Computed values

Y2SSe2 [Cmcm], v(Y)^0 defect (6-fold site), supercell of 30 atoms / optPBE-vdW (remark: doubtful) / total spin magnetic moment of the cell: 0.106 μB / max. atomic spin moment m_s: 0.013 μB
Rb2TeO4 [I4/mmm], neutral Rb vacancy, 35-atom cell / MS-B86bl / total spin magnetic moment of the cell: 1 μB / max. atomic spin moment m_s: 0.058 μB
galena (PbS) [Fm-3m], Ir(Pb) defect, dopant: Ir, 6.25% / LDA (remark: doubtful) / total spin magnetic moment of the cell: 0.474 μB / max. atomic spin moment m_s: 0.097 μB
K2NiF4-type K2ZnF4, S(F) defect (6-fold site), 1/20 substitution / PBEsol / total spin magnetic moment of the cell: 1 μB / max. atomic spin moment m_s: 0.564 μB
BeLa3AlS7 [P63], Ge(Al) defect, 1/4 substitution / mBEEF / total spin magnetic moment of the cell: 1.001 μB / max. atomic spin moment m_s: 0.245 μB
Mg2Cd3Se3Te2 [Cm], Cd(Te)^0 defect (next to 1 Cd and 3 Mg), supercell of 30 atoms / PBEsol0 (remark: doubtful: the moment doesn't fit the electron count, so bands are partly filled on this k-mesh) / total spin magnetic moment of the cell: 1.5 μB / max. atomic spin moment m_s: 0.138 μB
Ba2ZnO3 [C2/c], Au(Zn) defect, 1/4 substitution / BEEF-vdW / total spin magnetic moment of the cell: 1 μB / max. atomic spin moment m_s: 0.287 μB
tetragonal spinel GeCu2O4, Se(O) defect, 1/16 substitution / BEEF-vdW / total spin magnetic moment of the cell: 0.012 μB / max. atomic spin moment m_s: 0.548 μB
BaSrPBr [R3m], neutral P vacancy, 28-atom cell / PBEsol+D3 (remark: doubtful) / total spin magnetic moment of the cell: 0.000 μB / max. atomic spin moment m_s: 0.000 μB
TiSi2C3 [Cm], Bi substituting for Si (site 1 of 4), 1 in 16 / LDA (remark: doubtful) / total spin magnetic moment of the cell: 0.000 μB / max. atomic spin moment m_s: 0.000 μB
delta-SrSiO3, Lu(Sr) defect (site 3 of 3), 1/6 substitution / mBEEF / total spin magnetic moment of the cell: 1 μB / max. atomic spin moment m_s: 0.248 μB
A-type Y2O3 [P-3m1], Cd(Y) defect, 1/18 substitution / r2SCAN / total spin magnetic moment of the cell: 1 μB / max. atomic spin moment m_s: 0.140 μB
cooperite (PtS), substitutional vanadium on the Pt site, 1/16 substitution / r2SCAN (remark: doubtful) / total spin magnetic moment of the cell: 3.001 μB
CeSeH [P63/mmc], As substituting for Se, 1 in 8 / r2SCAN / total spin magnetic moment of the cell: 7 μB / max. atomic spin moment m_s: 0.880 μB
Rb2SrCaAs2 [P-4m2], Si substituting for As, 1 in 8 / AM05 / total spin magnetic moment of the cell: 1 μB
CdAl2SnO6 [R3], Al(Sn)^0 defect, supercell of 40 atoms / r2SCAN / total spin magnetic moment of the cell: 1 μB / max. atomic spin moment m_s: 0.087 μB
CaO, In(Ca) defect, 1/27 substitution / TASK / total spin magnetic moment of the cell: 1 μB / max. atomic spin moment m_s: 0.296 μB
BaZrO3 [I4/mcm], Au(Zr) defect, 1/8 substitution / HSE06 (remark: doubtful) / total spin magnetic moment of the cell: 0.500 μB / max. atomic spin moment m_s: 0.233 μB
Y4FeZn3 [P4/mmm], Mg substituting for Zn (14-fold site), 1 in 12 / HSEsol (remark: doubtful) / total spin magnetic moment of the cell: 8.345 μB
BaLaZnNbO6 [P1], F substituting for O (site 3 of 6), 1 in 24 / PBEsol / total spin magnetic moment of the cell: 1 μB / max. atomic spin moment m_s: 0.332 μB
Ca3Al2P4 [C2/c], Pb(Al) defect, 1/8 substitution / r²SCAN+rVV10 / total spin magnetic moment of the cell: 1 μB / max. atomic spin moment m_s: 0.123 μB
Co4B6O13 [I-43m], Cu(i)^0 defect, supercell of 46 atoms / PBEsol+SOC (remark: not the ground state) / total spin magnetic moment of the cell: 22.97 μB / max. atomic spin moment m_s: 2.552 μB / largest magnitude of the atomic orbital moment μ_L: 0.199 μB
chalcopyrite AgAlSe2 [I-42d], Rh substituting for Al, 1 in 8 / PBEsol / total spin magnetic moment of the cell: 2 μB / max. atomic spin moment m_s: 0.899 μB
wurtzite-kesterite Cu2ZnSiS4, Bi(Si) defect, 1/4 substitution / PBEsol (remark: doubtful: the moment doesn't fit the electron count, so bands are partly filled on this k-mesh) / total spin magnetic moment of the cell: 0.773 μB / max. atomic spin moment m_s: 0.081 μB
CsKSiH6 [F-43m], neutral K interstitial, 72-atom cell / r²SCAN+D3(BJ)-ATM (remark: doubtful: the moment doesn't fit the electron count, so bands are partly filled on this k-mesh) / total spin magnetic moment of the cell: 0.750 μB / max. atomic spin moment m_s: 0.009 μB
gamma-Sr2GeSe4, P(Se) defect (3-fold site), 1/16 substitution / PBEsol+D3 / total spin magnetic moment of the cell: 1 μB / max. atomic spin moment m_s: 0.638 μB
inverse spinel Co2TiO4 [Imma], Ti(Co)^0 defect (4-fold site), supercell of 28 atoms / TASK (remark: not the ground state; doubtful: the moment doesn't fit the electron count, so bands are partly filled on this k-mesh) / total spin magnetic moment of the cell: 20 μB / max. atomic spin moment m_s: 2.635 μB
AgNCO [P21/m], As(Ag) defect, 1/8 substitution / rVV10 / total spin magnetic moment of the cell: 2 μB / max. atomic spin moment m_s: 0.607 μB
Ru2Rh3CoAl6 [I4/mmm], Ru(Al)^0 defect (next to 4 Rh and 4 Ru), supercell of 24 atoms / PBEsol (remark: doubtful) / total spin magnetic moment of the cell: 1.62 μB
cubic CdO2, v(Cd)^0 defect, supercell of 24 atoms / MS1 (remark: doubtful: the moment doesn't fit the electron count, so bands are partly filled on this k-mesh) / total spin magnetic moment of the cell: 1.776 μB / max. atomic spin moment m_s: 0.126 μB
Bi2Fe4SO8 [Pm], closely spaced impurity pair / r²SCAN+rVV10 (remark: not the ground state; doubtful: the moment doesn't fit the electron count, so bands are partly filled on this k-mesh) / total spin magnetic moment of the cell: 37.6 μB / max. atomic spin moment m_s: 4.015 μB
LaFeAl2O6 [R3], v(Al)^0 defect (site 2 of 2), supercell of 40 atoms / TASK (remark: not the ground state) / total spin magnetic moment of the cell: 17 μB / max. atomic spin moment m_s: 4.194 μB